compound; symmetry; theory; remark; result
Zr6PtGa; Pm-3; r2SCAN meta-GGA; -; "average Bader charge of Zr 0.71 e; average Bader charge of Pt -2.62 e; average Bader charge of Ga -1.62 e"
tetragonal Ag₃GaZn₄; P4/mmm, tetragonal; r2SCAN meta-GGA; -; density 8.67 g cm⁻³
monoclinic Al₃Ca₃Cu; C2/m, monoclinic; r2SCAN meta-GGA; -; mean atomic volume 24.7 Å^3/atom
MnSb2O6; C2/m; r²SCAN+U; -; "average Bader charge of Mn 1.64 e; average Bader charge of Sb 3.02 e; average Bader charge of O -1.28 e"
monoclinic Ca₄O₉Ru₂; P2₁/c, monoclinic; r2SCAN meta-GGA; -; "elastic constant C44 78.6 GPa; elastic constant C55 75.5 GPa; elastic constant C66 83.1 GPa; elastic constant C15 -0.8 GPa; elastic constant C25 18.1 GPa; elastic constant C35 -15.2 GPa"
monoclinic Ni₂O₄Sr; P2₁/m, monoclinic; r²SCAN+U; -; "ratio of bulk modulus to shear modulus 2.36; vl 6.17 km/s; transverse sound velocity 3.21 km/s; average acoustic velocity 3.59 km/s; θD 467 K; minimum lattice thermal conductivity 1.3 W/(m·K)"
hexagonal CoGa₃La₃Si₂; P-62m, hexagonal; r2SCAN meta-GGA; -; ρ × λ (worst axis) 49.7 ×10⁻¹⁶ Ω m²
K2ErIO6; R-3m; HSE06 hybrid DFT; 4f levels left out; "calculated min. direct gap 4.04 eV; calculated SOC-corrected band gap 4.04 eV; calculated smallest direct gap including spin–orbit coupling (SOC) 4.04 eV"
tetragonal BaBiKO₄; I4mm, tetragonal; r²SCAN with spin–orbit coupling; -; "energy separation of the spin-split valence bands 2 meV; SOC-induced conduction-band spin splitting 0.00 meV; spin-splitting parameter α of the conduction band 0.05 eV Å"
cubic LaMn₄O₁₂Sr₃; Im-3m, cubic; r²SCAN+U; -; N(EF) 0.095 per eV per atom
rhombohedral FeO₂₄Sb₃V₆; R3, rhombohedral; r²SCAN+U shifted to the HSE06 gap; -; "real part of the refractive index at 589 nm with the electric field perpendicular to c 2.01; c-axis refractive index at 589 nm 2.00"
monoclinic Cl₈PaRbTl₂; P2/m, monoclinic; r²SCAN+rVV10; -; "average Bader charge of Rb 0.88 e; average Bader charge of Tl 0.75 e; average Bader charge of Pa 2.66 e; average Bader charge of Cl -0.63 e"
Sc3RhIn3Sn2; P-62m; r2SCAN meta-GGA; metallic, and in good metals electrons carry most of the heat; "ratio of bulk modulus to shear modulus 1.85; vl 4.52 km/s; transverse sound velocity 2.53 km/s; average acoustic velocity 2.82 km/s; θD 300 K; minimum lattice thermal conductivity 0.68 W/(m·K)"
triclinic C₁₄H₁₂Co₃N₂O₁₂; P-1, triclinic; r²SCAN+rVV10; -; "ratio of bulk modulus to shear modulus 1.94; vl 5.47 km/s; transverse sound velocity 3.02 km/s; average acoustic velocity 3.37 km/s; θD 480 K; minimum lattice thermal conductivity 1.5 W/(m·K)"
hexagonal Al₃CoTa₂; P6₃/mmc, hexagonal; r2SCAN meta-GGA; -; "G-modulus 128 GPa; Young's modulus (Y) 310 GPa; ν 0.21; density 9.52 g cm⁻³; B 179 GPa; universal anisotropy 0.01"
orthorhombic Ba₂CuO₃; Immm, orthorhombic; r2SCAN meta-GGA; -; electron band mass 1.20 m_e
Ba3Ca2Sb4; C2/m; r²SCAN+rVV10; -; "Ca-site Vzz -1.78 ×10²¹ V/m²; Ca-site field-gradient asymmetry parameter 0.61; absolute value of eQV_zz/h at the calcium nucleus 1.76 MHz; highest Ca NQR frequency 0.363 MHz"
monoclinic Au₂Ho₇Te₂; C2/m, monoclinic; r2SCAN meta-GGA; -; incompressibility 66 GPa
orthorhombic BaF₄Fe; Cmc2₁, orthorhombic; r²SCAN+U; -; net spin moment 0.00 μ_B/atom
monoclinic S₆Sr₂UY; P2₁/c, monoclinic; r²SCAN+rVV10 shifted to the HSE06 gap; -; "RI (long-wavelength limit) 2.35; optical permittivity ε_opt 5.54; real refractive index (589 nm) 2.50; zero-frequency electronic birefringence Δn(0) 0.026; birefringence at a wavelength of 589 nm 0.032; photon energy hν at the 1 per micron onset of direct absorption 3.23 eV"
rhombohedral Cu₂Mg₂Rh; R-3m, rhombohedral; r2SCAN meta-GGA; -; "interband ε2 at 0.5 eV 29; interband ε2 at 0.75 eV 31; interband ε2 at 1 eV 32; interband ε2 at 1.25 eV 28; interband ε2 at 1.5 eV 26; interband ε2 at 2 eV 14"
orthorhombic Pt₂TaZn₂; Cmmm, orthorhombic; r2SCAN meta-GGA; -; "unscreened plasma frequency 5.61 eV; root-mean-square Fermi velocity 7.62 ×10⁵ m/s; ρ·λ 12.5 ×10⁻¹⁶ Ω m²; minimum plasma energy ħω_p 3.13 eV; maximum Drude plasma frequency 6.63 eV; product of resistivity and electron mean free path along the most favourable axis 8.82 ×10⁻¹⁶ Ω m²"
orthorhombic MoSnTi₂; Cmcm, orthorhombic; r2SCAN meta-GGA; -; "abs. cross section per particle volume (small sphere in water, 400–700 nm) 9.9 μm²/μm³; abs. cross section per particle volume (small sphere in water, 700–1350 nm) 3.6 μm²/μm³"
Cu2HgSiS4; Pmn21; r2SCAN meta-GGA; -; "electron effective mass mn* (density of states) 0.22 m_e; CB effective density of states at 300 K 2.6e+18 cm⁻³; ΔE to next CB 0.49 eV; hole effective mass 1.1 m_e; density of states effective mass of holes 1.5 m_e; Nv at 300 K 4.5e+19 cm⁻³"
monoclinic Mo₄TiV; C2/m, monoclinic; r2SCAN meta-GGA; -; "bandwidth of hyperbolic dispersion 0.00 eV; average interband contribution to Im(ε) in the 800–2500 nm range 47"
tetragonal AsCeOPd; P4/nmm, tetragonal; r2SCAN meta-GGA; -; "shortest Ce–O bond length 2.37 Å; shortest Pd–As bond length 2.49 Å"
SrLaAg2Ge2; P-3m1; r2SCAN meta-GGA; -; ρ × λ (worst axis) 130 ×10⁻¹⁶ Ω m²
tetragonal Cu₂GdO₂PrS₂; P4mm, tetragonal; HSE06 hybrid DFT; 4f levels left out; calculated band gap Eg 2.79 eV
C26H18Cl2N2Pd; P-1; r²SCAN+rVV10; -; "n(N 2p) per atom summed over filled states 3.5; occupied N 2p band center relative to the valence band maximum -5.33 eV; n(H 1s) per atom summed over filled states 0.7; occupied H 1s band center relative to the valence band maximum -5.96 eV; n(Pd 4d) per atom summed over filled states 8.7; occupied Pd 4d band center relative to the valence band maximum -1.68 eV"
orthorhombic CuHfInS₂Se; Cmcm, orthorhombic; r²SCAN shifted to the HSE06 gap; -; "RI at 589 nm (along a) 3.46; refractive index along the b axis at 589 nm 3.35; c-axis refractive index at 589 nm 3.65"
orthorhombic HfN₄Ta₂; Cmcm, orthorhombic; HSE06 hybrid DFT; -; calculated band gap Eg 0.00 eV
monoclinic Au₃Pd₄Zr₂; C2/m, monoclinic; r2SCAN meta-GGA; -; "G-modulus 58.5 GPa; Young's modulus (Y) 158 GPa; ν 0.35; density 13.1 g cm⁻³; B 172 GPa; universal anisotropy 0.69"